crystal  space group  case  functional  remark  formation energy E_f [eV]
In3AlAs2Sb2  Amm2  neutral F interstitial, 32-atom cell, from the pure elements  DFT-PBEsol  -  -3.18
CdPb6Te7  I4/mmm  neutral Cd on the Pb site (Cd_Pb) (site 1 of 3), relative to the pure elements, supercell of 28 atoms  hybrid DFT (HSE06)  doubtful: it includes the strain energy of another functional's geometry  0.18
Ga2Ti3N  P4132  neutral vacancy on the Ga sublattice (V_Ga), relative to the pure elements, supercell of 24 atoms  DFT (r2SCAN)  -  2.49
Ta2Mo2S5Se3  P3m1  neutral Se vacancy (site 2 of 3), 48-atom cell, from the pure elements  rVV10  -  2.88
Cu3Sr2Se2O2  I4/mmm  neutral vacancy on the Sr sublattice (V_Sr), relative to the pure elements, supercell of 36 atoms  hybrid DFT (HSE06)  doubtful: it includes the strain energy of another functional's geometry  5.98
Ra2CdBi2  Ibam  neutral Cd interstitial, 30-atom cell, from the pure elements  hybrid DFT (HSE06)  doubtful: it includes the strain energy of another functional's geometry  0.98
Ge7C  Imm2  neutral vacancy on the Ge sublattice (V_Ge) (site 5 of 7), 32-atom host supercell, C-rich regime  hybrid DFT (HSE06)  doubtful: it includes the strain energy of another functional's geometry  2.91
BiAuOS  Cmme  neutral Bi on the S site (Bi_S), relative to the pure elements, supercell of 32 atoms  DFT-PBEsol  doubtful: the cell's symmetry or starting geometry may have kept it from a lower structure  2.24